Computed values

| crystal | symmetry | theory | remark | undoped Seebeck coefficient (300 K) [μV/K] | undoped Seebeck coefficient (600 K) [μV/K] | undoped Seebeck coefficient (900 K) [μV/K] |
|---|---|---|---|---|---|---|
| YbPo | Fm-3m | r²SCAN + spin-orbit coupling | The undoped crystal's own electrons and holes change the coefficient by 10 μV/K or more up to 10²¹ per cm³ at 300 K, up to 10²¹ at 600 K and up to 10²¹ at 900 K, and the second set's often at heavier doping and lower temperature too. Those values, of which some even have their sign reversed, hang on the overlap, and on giving electrons and holes the same relaxation time. r2SCAN can close a real gap. HSE06 gives these bands a gap of 0.45 eV; The holes are so heavy that they may hop rather than move in bands, which the calculation assumes | -72 | -76 | -78 |